DFT results

At the DFT-PBEsol level, a freestanding sheet of NbMoTe4 shows a work function φ of 5.04 eV.
At the r²SCAN+SOC level, a sheet of NbWSe4 shows a work function φ of 5.49 eV.
According to DFT-PBE, a freestanding sheet of TaWSe4 (uniaxial strain of +0.5% in the sheet plane, transverse to the shortest primitive vector) has a work function φ of 5.30 eV.
At the DFT (LDA) level, a freestanding sheet of HfSTe shows a work function φ of 4.94 eV.
At the DFT-PBE level, a freestanding sheet of VSeTe (uniaxial strain of +1.5% in the sheet plane, transverse to the shortest primitive vector) (remark: doubtful) shows a work function φ of 5.22 eV.
According to DFT-r2SCAN, a sheet of MoVTe4 has a work function φ of 4.96 eV.
At the PBE+SOC level, a freestanding sheet of NiSe shows a work function φ of 4.50 eV.
At the DFT-PBEsol level, a freestanding sheet of NbWS2Se2 (both in-plane lattice constants changed by +1.5%) (remark: doubtful) shows a work function φ of 5.81 eV.
At the RPBE level, a freestanding sheet of PbSTe (constrained to the SnSTe lattice) (remark: doubtful) shows a work function φ of 5.35 eV.
According to DFT-PBEsol, a freestanding sheet of Hf2MoTiS8 has a work function φ of 5.76 eV.
According to DFT-PBE, a freestanding sheet of MoSeTe has a work function φ of 4.61 eV.
At the DFT-PBEsol level, a freestanding sheet of NiClI (remark: doubtful) shows a work function φ of 5.85 eV.
At the DFT-PBE level, a sheet of C (+1% uniaxial strain in its plane, at right angles to a shortest lattice vector) shows a work function φ of 4.45 eV.
According to r²SCAN+rVV10, a freestanding sheet of IrO2 has a work function φ of 6.67 eV.
According to PBE+SOC, a freestanding sheet of GeBi2S2Te2 (both in-plane lattice constants changed by +0.5%) (remark: doubtful) has a work function φ of 5.39 eV.
According to DFT (LDA), a freestanding sheet of In2SSeTe (remark: doubtful) has a work function φ of 5.85 eV.
According to DFT-PBE, a sheet of NbWTe4 has a work function φ of 4.84 eV.
At the DFT-PBEsol level, a freestanding sheet of TaSe2 shows a work function φ of 5.44 eV.
According to DFT-PBEsol, a freestanding sheet of AgGaSSe (constrained to the InGaSSe lattice) (remark: doubtful) has a work function φ of 4.93 eV.
At the DFT-PBE level, a freestanding sheet of In2Te3 shows a work function φ of 5.38 eV.
At the DFT-HSE06 level, a freestanding sheet of VSnS4 (both in-plane lattice constants changed by -2%) (remark: doubtful: this k-mesh is coarse for a metal) shows a work function φ of 6.35 eV.
At the DFT-PBE level, a freestanding sheet of WMoTe4 shows a work function φ of 4.40 eV.
At the HSE03 level, a freestanding sheet of MoTiSe4 (remark: doubtful: this k-mesh is coarse for a metal) shows a work function φ of 5.10 eV.
According to DFT-PBE, a freestanding sheet of TaS2 has a work function φ of 5.07 eV.
At the DFT-PBEsol level, a freestanding sheet of TaSnS3Se (both in-plane lattice constants changed by +2%) (remark: doubtful) shows a work function φ of 5.44 eV.
At the DFT-PBE level, a freestanding sheet of Ge4S5Se3 (remark: doubtful) shows a work function φ of 5.36 eV.
According to DFT-PBE, a freestanding sheet of WS2 (uniaxial strain of +1.5% in the sheet plane, transverse to the shortest primitive vector) has a work function φ of 5.59 eV.
At the DFT-PBE level, a freestanding sheet of Zr2Sn2Te3Se5 (constrained to the Zr2Ti2Te3Se5 lattice) shows a work function φ of 4.98 eV.
At the DFT-r2SCAN level, a freestanding sheet of MoReS4 shows a work function φ of 4.55 eV.
At the DFT-PBE level, a freestanding sheet of NaGaSSe (constrained to the InGaSSe lattice) (remark: doubtful) shows a work function φ of 7.37 eV.
According to DFT-r2SCAN, a freestanding sheet of Au2Te2S has a work function φ of 4.90 eV.
According to PW91, a freestanding sheet of TiSe2 has a work function φ of 5.39 eV.